Relaxed structures from a DFT study of P on Co's site at the basal ⟨a⟩ edge dislocation in Co (P63/mmc)

They can include metastable forms and reference structures, such as a clean host or a free molecule. Learned potentials proposed many of the starting structures, and made any amorphous part.

The defect in the dipole's cell (Co743P, net moment 1231.8 μB), relaxed in RPBE with the first 504 atoms held:
744
Lattice="39.1538 0 0 0.0682 24.4975 2.1788 0 0 8.7151" pbc="T T T"
Co 9.427 5.296 0.511
Co 12.111 5.293 0.528
Co 4.012 5.225 0.642
Co 6.728 5.303 0.561
Co 14.832 5.261 0.603
Co 19.924 0.987 0.742
Co 1.569 1.085 0.725
Co 17.309 1.12 0.718
Co 4.181 1.202 0.7
Co 14.694 1.227 0.691
Co 6.795 1.272 0.68
Co 9.428 1.291 0.673
Co 12.07 1.279 0.676
Co 25.227 4.828 0.71
Co 27.77 4.785 0.712
Co 30.311 4.782 0.713
Co 32.853 4.818 0.712
Co 22.678 4.904 0.705
Co 35.397 4.888 0.71
Co 20.113 5.01 0.694
Co 37.952 4.985 0.704
Co 1.378 5.101 0.686
Co 17.511 5.135 0.667
Co 27.724 0.73 0.791
Co 25.126 0.775 0.777
Co 22.529 0.862 0.76
Co 5.88 9.446 0.857
Co 10.704 9.447 0.927
Co 8.297 9.457 0.914
Co 13.114 9.45 0.887
Co 8.098 3.301 1.234
Co 10.758 3.294 1.22
Co 2.815 3.167 1.345
Co 16.056 3.208 1.316
Co 5.452 3.277 1.287
Co 13.414 3.287 1.257
Co 29.032 2.748 1.447
Co 23.881 2.838 1.432
Co 26.457 2.773 1.443
Co 31.605 2.765 1.446
Co 34.178 2.823 1.438
Co 21.295 2.939 1.408
Co 36.756 2.914 1.421
Co 0.197 3.033 1.391
Co 18.688 3.068 1.37
Co 26.546 6.84 1.409
Co 29.05 6.818 1.407
Co 31.555 6.834 1.409
Co 24.046 6.899 1.417
Co 34.058 6.886 1.416
Co 21.556 6.989 1.432
Co 36.555 6.968 1.428
Co 39.034 7.077 1.449
Co 24.162 10.996 1.392
Co 21.711 11.099 1.433
Co 21.816 15.221 1.413
Co 19.091 7.109 1.463
Co 2.326 7.209 1.496
Co 16.668 7.256 1.538
Co 19.27 11.233 1.478
Co 16.831 11.371 1.524
Co 19.377 15.364 1.459
Co 16.923 15.485 1.489
Co 7.018 15.61 1.521
Co 9.498 15.634 1.53
Co 11.977 15.621 1.527
Co 14.454 15.571 1.511
Co 4.726 7.351 1.606
Co 4.603 11.448 1.552
Co 7.053 11.51 1.598
Co 9.497 11.519 1.625
Co 11.937 11.513 1.614
Co 14.385 11.471 1.573
Co 7.105 7.394 1.748
Co 14.284 7.38 1.679
Co 9.499 7.357 1.81
Co 11.901 7.366 1.789
Co 8.084 5.301 2.708
Co 10.768 5.293 2.689
Co 13.466 5.29 2.739
Co 2.685 5.163 2.847
Co 16.184 5.202 2.819
Co 5.364 5.279 2.782
Co 24.104 8.946 2.848
Co 26.58 8.887 2.831
Co 24.179 13.047 2.793
Co 21.736 13.16 2.842
Co 21.909 17.282 2.842
Co 23.828 0.813 2.948
Co 21.228 0.921 2.93
Co 0.264 1.021 2.915
Co 2.875 1.147 2.892
Co 18.617 1.054 2.909
Co 5.487 1.244 2.867
Co 16.001 1.18 2.883
Co 8.109 1.286 2.854
Co 10.75 1.288 2.852
Co 13.384 1.26 2.861
Co 26.499 4.802 2.89
Co 29.041 4.779 2.891
Co 31.582 4.795 2.891
Co 34.124 4.849 2.89
Co 23.953 4.862 2.887
Co 36.673 4.933 2.886
Co 0.084 5.042 2.875
Co 21.398 4.954 2.88
Co 18.818 5.07 2.862
Co 21.639 9.041 2.872
Co 19.189 9.169 2.905
Co 2.234 9.27 2.934
Co 19.297 13.301 2.887
Co 16.854 13.429 2.932
Co 19.474 17.422 2.902
Co 17 17.535 2.927
Co 14.507 17.618 2.94
Co 6.996 17.656 2.944
Co 9.501 17.681 2.947
Co 12.005 17.668 2.946
Co 17.234 21.588 2.938
Co 4.356 21.657 2.92
Co 6.929 21.723 2.91
Co 12.077 21.736 2.91
Co 14.652 21.68 2.919
Co 9.502 21.751 2.907
Co 26.424 0.747 2.964
Co 16.754 9.315 2.956
Co 4.665 9.403 2.997
Co 14.325 9.43 3.032
Co 4.591 13.5 2.958
Co 14.402 13.522 2.971
Co 7.047 13.562 2.987
Co 9.499 13.581 2.998
Co 11.949 13.57 2.994
Co 22.46 21.324 3.022
Co 19.834 21.465 2.972
Co 9.501 9.449 3.107
Co 7.091 9.462 3.068
Co 11.908 9.45 3.091
Co 6.774 3.299 3.437
Co 9.428 3.297 3.399
Co 12.088 3.293 3.412
Co 1.503 3.099 3.549
Co 17.375 3.14 3.523
Co 4.133 3.23 3.496
Co 14.736 3.26 3.465
Co 25.169 2.801 3.617
Co 27.744 2.755 3.625
Co 30.319 2.752 3.626
Co 32.892 2.789 3.622
Co 22.59 2.884 3.6
Co 35.466 2.864 3.609
Co 19.995 3.001 3.57
Co 38.051 2.971 3.586
Co 27.798 6.824 3.586
Co 30.302 6.821 3.586
Co 22.799 6.94 3.602
Co 25.295 6.865 3.591
Co 32.807 6.855 3.591
Co 35.308 6.923 3.6
Co 20.319 7.046 3.622
Co 37.798 7.02 3.615
Co 1.109 7.141 3.646
Co 22.936 11.042 3.591
Co 25.389 10.961 3.555
Co 20.49 11.164 3.634
Co 23.031 15.149 3.56
Co 20.598 15.294 3.617
Co 15.861 19.616 3.647
Co 5.689 19.667 3.643
Co 8.231 19.712 3.642
Co 10.772 19.718 3.642
Co 13.314 19.685 3.644
Co 21.213 23.411 3.63
Co 18.601 23.545 3.607
Co 3.012 23.633 3.595
Co 5.606 23.722 3.579
Co 13.402 23.739 3.573
Co 15.998 23.662 3.589
Co 8.2 23.768 3.565
Co 10.802 23.773 3.561
Co 17.873 7.18 3.671
Co 3.531 7.281 3.721
Co 18.051 11.304 3.68
Co 3.38 11.396 3.708
Co 15.61 11.429 3.727
Co 18.152 15.428 3.654
Co 15.69 15.533 3.68
Co 5.779 15.585 3.692
Co 8.258 15.627 3.706
Co 10.738 15.632 3.709
Co 13.216 15.601 3.699
Co 23.664 19.266 3.73
Co 21.01 19.397 3.677
Co 18.421 19.517 3.656
Co 23.829 23.294 3.657
Co 15.473 7.331 3.782
Co 5.828 11.487 3.755
Co 8.277 11.519 3.794
Co 10.717 11.517 3.803
Co 13.16 11.499 3.775
Co 5.916 7.396 3.861
Co 13.095 7.382 3.925
Co 8.299 7.373 3.97
Co 10.701 7.354 3.988
Co 6.728 5.302 4.919
Co 9.427 5.296 4.868
Co 12.111 5.294 4.886
Co 14.694 1.227 5.049
Co 6.795 1.272 5.037
Co 9.428 1.291 5.031
Co 12.07 1.279 5.034
Co 1.378 5.101 5.043
Co 17.511 5.135 5.024
Co 4.011 5.226 4.999
Co 14.831 5.261 4.96
Co 25.342 8.911 5.017
Co 27.82 8.871 5.004
Co 22.87 8.989 5.038
Co 22.956 13.097 4.997
Co 20.517 13.23 5.044
Co 23.109 17.205 4.966
Co 27.724 0.73 5.149
Co 25.126 0.775 5.135
Co 22.529 0.862 5.118
Co 19.924 0.987 5.099
Co 1.569 1.085 5.083
Co 17.309 1.12 5.075
Co 4.181 1.202 5.058
Co 25.227 4.828 5.067
Co 27.77 4.785 5.07
Co 30.311 4.782 5.07
Co 32.853 4.818 5.07
Co 22.678 4.904 5.063
Co 35.397 4.888 5.068
Co 20.113 5.01 5.052
Co 37.952 4.985 5.061
Co 20.412 9.102 5.065
Co 1.014 9.201 5.09
Co 17.97 9.241 5.106
Co 3.45 9.34 5.14
Co 18.077 13.368 5.088
Co 15.628 13.481 5.131
Co 20.697 17.355 5.057
Co 18.241 17.482 5.096
Co 5.744 17.63 5.119
Co 13.257 17.647 5.123
Co 15.755 17.58 5.113
Co 8.248 17.673 5.125
Co 10.753 17.679 5.126
Co 18.531 21.53 5.132
Co 15.941 21.639 5.106
Co 5.642 21.695 5.093
Co 8.215 21.742 5.087
Co 10.789 21.749 5.087
Co 13.364 21.713 5.092
Co 5.88 9.446 5.214
Co 15.539 9.382 5.171
Co 13.114 9.45 5.245
Co 5.819 13.536 5.153
Co 8.274 13.576 5.174
Co 10.724 13.579 5.176
Co 13.175 13.552 5.164
Co 23.78 21.263 5.231
Co 21.144 21.395 5.174
Co 10.704 9.447 5.285
Co 8.297 9.457 5.272
Co 5.452 3.278 5.645
Co 8.099 3.301 5.591
Co 10.759 3.294 5.577
Co 13.414 3.287 5.615
Co 0.197 3.033 5.748
Co 18.688 3.068 5.727
Co 2.815 3.167 5.703
Co 16.056 3.208 5.674
Co 24.162 10.996 5.749
Co 6.902 23.75 5.75
Co 9.5 23.775 5.739
Co 12.103 23.761 5.744
Co 29.031 2.748 5.805
Co 23.881 2.838 5.789
Co 26.457 2.773 5.801
Co 31.605 2.765 5.803
Co 34.178 2.823 5.795
Co 21.295 2.939 5.766
Co 36.756 2.914 5.778
Co 26.546 6.84 5.767
Co 29.05 6.818 5.765
Co 31.555 6.834 5.767
Co 24.046 6.899 5.774
Co 34.058 6.886 5.774
Co 21.556 6.989 5.789
Co 36.555 6.968 5.786
Co 19.091 7.109 5.82
Co 39.034 7.077 5.806
Co 21.711 11.099 5.791
Co 19.27 11.233 5.835
Co 21.816 15.221 5.771
Co 19.377 15.364 5.816
Co 16.923 15.485 5.847
Co 19.71 19.459 5.843
Co 17.138 19.57 5.829
Co 6.96 19.694 5.821
Co 9.501 19.72 5.82
Co 12.043 19.706 5.822
Co 14.587 19.655 5.824
Co 22.522 23.348 5.822
Co 25.137 23.254 5.847
Co 19.906 23.478 5.797
Co 17.298 23.608 5.777
Co 4.309 23.683 5.766
Co 14.7 23.706 5.76
Co 2.326 7.209 5.854
Co 16.668 7.256 5.895
Co 4.603 11.448 5.91
Co 16.831 11.371 5.882
Co 14.385 11.471 5.93
Co 7.018 15.61 5.879
Co 9.498 15.634 5.888
Co 11.977 15.621 5.884
Co 14.454 15.571 5.869
Co 22.325 19.331 5.877
Co 4.726 7.352 5.964
Co 14.284 7.38 6.036
Co 7.053 11.51 5.956
Co 9.497 11.519 5.982
Co 11.937 11.513 5.972
Co 7.105 7.393 6.106
Co 11.901 7.366 6.147
Co 9.498 7.357 6.167
Co 10.768 5.293 7.047
Co 5.364 5.28 7.14
Co 8.084 5.301 7.065
Co 13.467 5.29 7.097
Co 2.875 1.147 7.249
Co 5.487 1.244 7.225
Co 16.001 1.18 7.24
Co 8.109 1.286 7.211
Co 10.75 1.288 7.21
Co 13.385 1.26 7.218
Co 26.499 4.802 7.247
Co 29.041 4.779 7.249
Co 31.582 4.795 7.249
Co 34.124 4.849 7.248
Co 23.953 4.862 7.244
Co 36.673 4.933 7.244
Co 0.084 5.042 7.233
Co 21.398 4.954 7.237
Co 18.818 5.07 7.22
Co 2.685 5.163 7.205
Co 16.184 5.202 7.176
Co 24.104 8.946 7.205
Co 26.58 8.887 7.188
Co 21.639 9.041 7.229
Co 24.179 13.047 7.151
Co 21.736 13.16 7.199
Co 19.297 13.3 7.245
Co 21.909 17.282 7.2
Co 26.424 0.747 7.322
Co 23.828 0.813 7.305
Co 21.228 0.921 7.288
Co 0.264 1.021 7.273
Co 18.617 1.054 7.266
Co 19.189 9.169 7.262
Co 2.234 9.27 7.291
Co 16.754 9.314 7.314
Co 16.854 13.429 7.289
Co 4.591 13.5 7.315
Co 14.402 13.522 7.328
Co 7.047 13.562 7.345
Co 19.474 17.422 7.259
Co 17.001 17.535 7.285
Co 14.507 17.618 7.297
Co 6.996 17.656 7.302
Co 9.501 17.681 7.305
Co 12.005 17.668 7.304
Co 19.834 21.465 7.33
Co 17.234 21.588 7.296
Co 4.356 21.658 7.278
Co 6.929 21.723 7.268
Co 12.077 21.736 7.267
Co 14.652 21.68 7.276
Co 9.502 21.751 7.265
Co 4.665 9.403 7.354
Co 14.325 9.43 7.389
Co 7.091 9.461 7.426
Co 11.908 9.45 7.449
Co 9.499 13.581 7.356
Co 11.949 13.57 7.351
Co 22.461 21.324 7.38
Co 9.501 9.449 7.464
Co 6.773 3.299 7.794
Co 9.428 3.296 7.756
Co 12.088 3.293 7.769
Co 14.736 3.26 7.823
Co 19.995 3.001 7.927
Co 38.051 2.971 7.944
Co 1.503 3.099 7.906
Co 17.375 3.14 7.881
Co 4.133 3.23 7.853
Co 27.798 6.824 7.944
Co 30.302 6.821 7.944
Co 25.295 6.865 7.948
Co 32.807 6.855 7.948
Co 22.936 11.042 7.948
Co 25.389 10.961 7.912
Co 23.031 15.149 7.917
Co 5.605 23.722 7.937
Co 13.402 23.739 7.93
Co 15.998 23.662 7.947
Co 8.2 23.768 7.922
Co 10.802 23.773 7.919
Co 25.169 2.801 7.975
Co 27.744 2.755 7.982
Co 30.319 2.752 7.983
Co 32.892 2.789 7.979
Co 22.59 2.884 7.958
Co 35.466 2.864 7.967
Co 22.799 6.94 7.959
Co 35.308 6.923 7.958
Co 20.319 7.046 7.98
Co 37.798 7.02 7.973
Co 1.109 7.141 8.003
Co 17.873 7.18 8.028
Co 20.49 11.164 7.992
Co 18.051 11.304 8.037
Co 20.598 15.294 7.975
Co 18.152 15.428 8.011
Co 15.69 15.532 8.037
Co 5.779 15.585 8.049
Co 21.01 19.397 8.035
Co 18.421 19.517 8.013
Co 15.861 19.616 8.005
Co 5.689 19.667 8
Co 8.231 19.712 7.999
Co 10.772 19.718 8
Co 13.314 19.685 8.001
Co 23.829 23.294 8.014
Co 21.214 23.411 7.987
Co 18.601 23.545 7.965
Co 3.012 23.633 7.953
Co 3.531 7.281 8.078
Co 15.473 7.33 8.139
Co 3.38 11.396 8.066
Co 15.61 11.429 8.085
Co 5.828 11.487 8.112
Co 13.16 11.5 8.132
Co 8.258 15.627 8.063
Co 10.738 15.632 8.067
Co 13.216 15.601 8.056
Co 23.664 19.265 8.088
Co 5.916 7.397 8.218
Co 8.276 11.519 8.152
Co 10.717 11.517 8.16
Co 8.298 7.372 8.327
Co 10.701 7.354 8.346
Co 13.095 7.382 8.282
Co 23.109 17.205 9.323
Co 25.342 8.911 9.374
Co 27.82 8.871 9.362
Co 22.87 8.989 9.395
Co 20.412 9.102 9.423
Co 1.014 9.201 9.448
Co 22.956 13.097 9.354
Co 20.517 13.23 9.401
Co 18.077 13.368 9.446
Co 20.697 17.355 9.415
Co 5.642 21.695 9.45
Co 8.215 21.742 9.444
Co 10.789 21.749 9.444
Co 13.364 21.713 9.449
Co 17.97 9.241 9.464
Co 3.45 9.34 9.498
Co 15.539 9.382 9.529
Co 5.819 13.536 9.511
Co 15.628 13.481 9.489
Co 8.274 13.576 9.531
Co 10.724 13.579 9.534
Co 13.175 13.551 9.521
Co 18.241 17.482 9.453
Co 5.744 17.63 9.477
Co 13.257 17.647 9.48
Co 15.755 17.58 9.471
Co 8.248 17.673 9.482
Co 10.753 17.679 9.484
Co 21.144 21.395 9.532
Co 18.531 21.53 9.49
Co 15.941 21.639 9.463
Co 23.78 21.263 9.588
Co 17.298 23.608 10.134
Co 4.309 23.683 10.124
Co 6.902 23.75 10.108
Co 14.7 23.706 10.117
Co 9.5 23.776 10.097
Co 12.103 23.761 10.102
Co 22.325 19.33 10.234
Co 19.71 19.459 10.2
Co 17.138 19.57 10.187
Co 6.96 19.694 10.178
Co 9.501 19.72 10.178
Co 12.043 19.706 10.179
Co 14.587 19.655 10.181
Co 22.522 23.348 10.18
Co 25.137 23.254 10.204
Co 19.906 23.478 10.154
Co 38.113 0.955 0.748
Co 30.328 0.723 0.791
Co 32.924 0.76 0.779
Co 35.513 0.837 0.764
Co 33.892 15.06 1.349
Co 26.615 10.937 1.364
Co 29.065 10.919 1.356
Co 31.516 10.931 1.363
Co 33.972 10.975 1.389
Co 36.425 11.077 1.43
Co 36.334 15.197 1.415
Co 38.873 11.201 1.47
Co 2.159 11.334 1.509
Co 38.769 15.336 1.461
Co 2.07 15.456 1.485
Co 4.54 15.55 1.504
Co 29.121 17.145 2.535
Co 26.697 17.122 2.582
Co 31.548 17.132 2.566
Co 26.63 12.991 2.747
Co 29.073 12.985 2.727
Co 31.513 12.983 2.749
Co 24.307 17.139 2.715
P 33.872 17.055 2.713
Co 29.059 8.866 2.823
Co 31.538 8.88 2.83
Co 34.018 8.93 2.847
Co 33.965 13.018 2.792
Co 36.41 13.136 2.844
Co 34.219 0.794 2.949
Co 36.812 0.892 2.934
Co 36.489 9.019 2.868
Co 38.945 9.135 2.895
Co 38.846 13.273 2.885
Co 2.138 13.399 2.921
Co 36.179 17.262 2.857
Co 38.644 17.393 2.907
Co 1.988 17.507 2.926
Co 4.489 17.596 2.936
Co 1.773 21.557 2.94
Co 29.026 0.725 2.973
Co 31.628 0.736 2.965
Co 35.688 21.28 3.032
Co 38.323 21.431 2.974
Co 25.1 21.222 3.08
Co 27.748 21.207 3.125
Co 30.403 21.208 3.124
Co 33.065 21.182 3.08
Co 27.876 15.052 3.427
Co 30.284 15.059 3.424
Co 27.841 10.925 3.536
Co 30.29 10.921 3.536
Co 32.697 15.02 3.479
Co 25.461 15.056 3.481
Co 32.744 10.947 3.553
Co 35.201 11.018 3.59
Co 37.651 11.136 3.629
Co 35.117 15.097 3.571
Co 37.544 15.274 3.622
Co 3.141 19.589 3.646
Co 36.948 23.374 3.633
Co 0.409 23.51 3.612
Co 0.939 11.268 3.667
Co 0.839 15.401 3.651
Co 3.303 15.507 3.673
Co 34.454 19.155 3.721
Co 37.142 19.36 3.677
Co 0.581 19.485 3.655
Co 26.447 23.229 3.675
Co 29.086 23.212 3.681
Co 31.728 23.21 3.677
Co 34.336 23.264 3.661
Co 26.385 19.204 3.806
Co 29.061 19.207 3.841
Co 31.714 19.224 3.829
Co 27.891 17.14 4.723
Co 30.307 17.147 4.71
Co 25.496 17.113 4.817
Co 32.718 17.125 4.771
Co 25.405 13.012 4.947
Co 27.851 12.985 4.911
Co 30.291 12.987 4.91
Co 32.737 13 4.945
Co 30.299 8.868 5.004
Co 32.779 8.901 5.017
Co 35.255 8.971 5.037
Co 35.191 13.078 4.998
Co 37.631 13.202 5.043
Co 35.076 17.155 5.026
Co 32.923 0.759 5.136
Co 35.514 0.839 5.119
Co 38.114 0.957 5.104
Co 37.719 9.075 5.06
Co 0.917 13.335 5.081
Co 3.364 13.453 5.118
Co 37.461 17.327 5.073
Co 0.755 17.452 5.096
Co 3.242 17.555 5.11
Co 0.478 21.498 5.132
Co 3.067 21.611 5.107
Co 30.328 0.726 5.15
Co 34.386 21.212 5.218
Co 37.02 21.363 5.176
Co 26.423 21.206 5.285
Co 29.082 21.207 5.312
Co 31.737 21.207 5.295
Co 26.671 15.048 5.627
Co 29.081 15.057 5.597
Co 31.489 15.051 5.618
Co 26.616 10.938 5.721
Co 29.066 10.921 5.712
Co 31.517 10.929 5.719
Co 33.972 10.979 5.748
Co 24.247 15.09 5.698
Co 33.906 15.058 5.713
Co 36.427 11.076 5.79
Co 38.874 11.2 5.827
Co 36.344 15.186 5.789
Co 38.776 15.334 5.819
Co 2.073 15.456 5.843
Co 38.451 19.429 5.842
Co 1.867 19.541 5.828
Co 4.417 19.632 5.822
Co 35.643 23.314 5.825
Co 38.258 23.446 5.8
Co 1.712 23.574 5.782
Co 2.16 11.334 5.866
Co 4.54 15.55 5.862
Co 25.024 19.218 5.949
Co 35.838 19.3 5.877
Co 27.764 23.214 5.858
Co 30.407 23.212 5.86
Co 33.042 23.232 5.851
Co 27.733 19.204 6.013
Co 30.402 19.204 6.024
Co 33.114 19.209 5.955
Co 26.684 17.123 6.938
Co 29.086 17.148 6.89
Co 31.491 17.12 6.9
Co 26.629 12.991 7.104
Co 29.07 12.984 7.084
Co 31.511 12.981 7.099
Co 24.303 17.137 7.071
Co 33.851 17.128 7.072
Co 29.059 8.865 7.181
Co 31.539 8.88 7.187
Co 34.018 8.932 7.205
Co 36.489 9.019 7.226
Co 33.966 13.026 7.151
Co 36.406 13.135 7.205
Co 38.846 13.268 7.242
Co 36.228 17.257 7.239
Co 29.027 0.722 7.331
Co 31.628 0.737 7.323
Co 34.219 0.793 7.308
Co 36.812 0.893 7.292
Co 38.945 9.136 7.252
Co 2.138 13.397 7.279
Co 38.669 17.393 7.269
Co 1.993 17.506 7.285
Co 4.49 17.596 7.295
Co 38.33 21.438 7.33
Co 1.775 21.559 7.297
Co 25.1 21.221 7.438
Co 33.066 21.207 7.439
Co 35.703 21.3 7.378
Co 27.751 21.205 7.484
Co 30.413 21.203 7.491
Co 32.689 15.026 7.832
Co 25.46 15.055 7.838
Co 27.873 15.051 7.784
Co 30.28 15.052 7.779
Co 27.841 10.924 7.893
Co 30.29 10.919 7.892
Co 32.743 10.95 7.91
Co 35.2 11.022 7.947
Co 35.114 15.138 7.931
Co 37.652 11.134 7.987
Co 0.94 11.267 8.025
Co 37.551 15.267 7.98
Co 0.843 15.397 8.011
Co 3.304 15.506 8.032
Co 37.154 19.372 8.029
Co 0.585 19.488 8.012
Co 3.143 19.589 8.003
Co 26.448 23.228 8.033
Co 29.085 23.209 8.038
Co 31.727 23.214 8.037
Co 34.344 23.272 8.022
Co 36.954 23.384 7.991
Co 0.41 23.513 7.97
Co 34.5 19.247 8.083
Co 26.387 19.204 8.165
Co 29.074 19.206 8.204
Co 31.759 19.196 8.162
Co 27.875 17.138 9.087
Co 30.269 17.143 9.074
Co 32.626 17.078 9.12
Co 25.49 17.112 9.177
Co 25.404 13.011 9.305
Co 27.85 12.982 9.268
Co 30.29 12.976 9.265
Co 32.739 13.005 9.304
Co 30.299 8.869 9.361
Co 32.778 8.901 9.374
Co 35.255 8.97 9.394
Co 37.719 9.075 9.417
Co 35.183 13.083 9.355
Co 37.625 13.201 9.403
Co 0.913 13.335 9.44
Co 34.99 17.202 9.375
Co 37.429 17.329 9.433
Co 3.363 13.453 9.476
Co 0.745 17.453 9.458
Co 3.239 17.554 9.469
Co 37.021 21.375 9.531
Co 0.477 21.5 9.491
Co 3.066 21.611 9.465
Co 26.424 21.205 9.643
Co 31.759 21.174 9.649
Co 34.376 21.231 9.59
Co 29.084 21.202 9.671
Co 26.666 15.047 9.987
Co 31.466 15.026 9.978
Co 29.069 15.052 9.954
Co 24.245 15.09 10.056
Co 1.712 23.574 10.14
Co 35.863 19.327 10.22
Co 38.454 19.43 10.201
Co 1.866 19.541 10.185
Co 4.416 19.631 10.18
Co 27.767 23.213 10.215
Co 30.414 23.203 10.213
Co 33.035 23.233 10.21
Co 35.646 23.312 10.187
Co 38.261 23.448 10.161
Co 33.147 19.133 10.328
Co 25.025 19.219 10.307
Co 27.737 19.204 10.37
Co 30.432 19.196 10.374
